{"formula": "Pd3Pt2In3", "sg": "Cmmm", "case": "(310) surface", "xc": "DFT-r2SCAN", "specific surface energy [J/m^2]": 1.17}
{"formula": "tetragonal Al₃Ir₂", "sg": "P4̄c2", "case": "(101) facet", "xc": "DFT-r2SCAN", "remark": "perhaps lowered by a distortion", "specific surface energy [J/m^2]": 1.73}
{"formula": "PbHfO3", "sg": "I4/m", "case": "(110) surface", "xc": "DFT-r2SCAN", "specific surface energy [J/m^2]": 0.31}
{"formula": "monoclinic Al₂Cr₃Ge₄", "sg": "C2", "case": "(001) facet", "xc": "DFT-r2SCAN", "specific surface energy [J/m^2]": 1.00}
{"formula": "orthorhombic AgP₃Sn₂", "sg": "Cmc2₁", "case": "(010) facet", "xc": "r2SCAN+rVV10", "specific surface energy [J/m^2]": 0.67}
{"formula": "orthorhombic GeSi₂Sn", "sg": "Pna2₁", "case": "(210) facet", "xc": "DFT-r2SCAN", "specific surface energy [J/m^2]": 1.05}
{"formula": "hexagonal CrN₂Ta", "sg": "P6₃/mmc", "case": "(101̄4) facet", "xc": "DFT-PBEsol", "specific surface energy [J/m^2]": 2.70}
{"formula": "tetragonal TiW₇", "sg": "P4/mmm", "case": "(112) facet", "xc": "DFT-r2SCAN", "specific surface energy [J/m^2]": 3.40}
{"formula": "monoclinic AlGe₃Ni₈", "sg": "Pm", "case": "(013) facet, without spin polarization", "xc": "DFT-r2SCAN", "specific surface energy [J/m^2]": 1.67}
{"formula": "Sr8MnGe", "sg": "R3m", "case": "(10-14) surface", "xc": "DFT-r2SCAN", "specific surface energy [J/m^2]": 0.49}
{"formula": "orthorhombic Au₅Sc₆", "sg": "Immm", "case": "(123) facet", "xc": "DFT-r2SCAN", "specific surface energy [J/m^2]": 1.21}
{"formula": "monoclinic O₁₂Sn₅Ti", "sg": "Pc", "case": "(160) facet", "xc": "DFT-r2SCAN", "specific surface energy [J/m^2]": 1.32}
{"formula": "orthorhombic HfN₂Zn", "sg": "Pna2₁", "case": "(110) facet", "xc": "DFT-r2SCAN", "specific surface energy [J/m^2]": 1.68}
{"formula": "triclinic Cs₃F₁₆O₂P₃", "sg": "P1̄", "case": "(110) facet", "xc": "r2SCAN+rVV10", "specific surface energy [J/m^2]": 0.21}
{"formula": "SbTe4", "sg": "R-3m", "case": "(0001) surface", "xc": "r2SCAN+rVV10", "specific surface energy [J/m^2]": 0.27}
{"formula": "tetragonal MnO₈Tb₂V", "sg": "I4̄m2", "case": "(100) facet", "xc": "DFT-r2SCAN", "specific surface energy [J/m^2]": 0.63}
{"formula": "rhombohedral BSZr₂", "sg": "R3̄m", "case": "(101̄7) facet", "xc": "DFT-r2SCAN", "specific surface energy [J/m^2]": 1.52}
{"formula": "antiperovskite BInSc₃", "case": "(310) facet", "xc": "DFT-r2SCAN", "specific surface energy [J/m^2]": 1.54}
{"formula": "monoclinic LaO₄Sb", "sg": "P2₁/c", "case": "(012) facet", "xc": "DFT-r2SCAN", "specific surface energy [J/m^2]": 1.06}
{"formula": "rhombohedral BiCu₃La₃Sb₃", "sg": "R3c", "case": "(123̄2) facet", "xc": "DFT-r2SCAN", "remark": "may be polar", "specific surface energy [J/m^2]": 1.01}
{"formula": "cubic F₆GaIn₂Li", "sg": "Fm3̄m", "case": "(111) facet", "xc": "DFT-r2SCAN", "specific surface energy [J/m^2]": 0.15}
{"formula": "ZnGaBO4", "sg": "R3", "case": "(11-20) surface", "xc": "DFT-r2SCAN", "specific surface energy [J/m^2]": 1.08}
{"formula": "orthorhombic AsBiHf₄Sb₂Ta₈", "sg": "Pmm2", "case": "(001) facet", "xc": "DFT-PBEsol", "specific surface energy [J/m^2]": 1.09}
{"formula": "orthorhombic Au₃Cs₂", "sg": "Immm", "case": "(100) facet", "xc": "DFT-r2SCAN", "specific surface energy [J/m^2]": 0.20}
{"formula": "cubic Fe₂Ni₃Pt₃", "sg": "Im3̄m", "case": "(211) facet", "xc": "DFT-r2SCAN", "specific surface energy [J/m^2]": 2.18}
{"formula": "tetragonal BeH₄Mg", "sg": "I4₁/amd", "case": "(100) facet", "xc": "r2SCAN+rVV10", "specific surface energy [J/m^2]": 0.48}
{"formula": "tetragonal Cu₁₁Pd₂Zn₇", "sg": "I4/mmm", "case": "(001) facet", "xc": "DFT-r2SCAN", "specific surface energy [J/m^2]": 1.33}
{"formula": "LaNiSi", "sg": "I41md", "case": "(110) surface, no spin", "xc": "DFT-r2SCAN", "specific surface energy [J/m^2]": 1.19}
{"formula": "cubic Pt₂Si", "sg": "Fm3̄m", "case": "(110) facet", "xc": "DFT-r2SCAN", "specific surface energy [J/m^2]": 1.42}
{"formula": "tetragonal Rh₂Si₂Sr", "sg": "I4/mmm", "case": "(105) facet", "xc": "DFT-r2SCAN", "specific surface energy [J/m^2]": 1.28}
{"formula": "Li7MgCu4Ge3Si", "sg": "P-42m", "case": "(101) surface", "xc": "r2SCAN+rVV10", "specific surface energy [J/m^2]": 1.11}
{"formula": "CuScS2", "sg": "P3m1", "case": "(01-12) surface", "xc": "DFT-r2SCAN", "specific surface energy [J/m^2]": 0.55}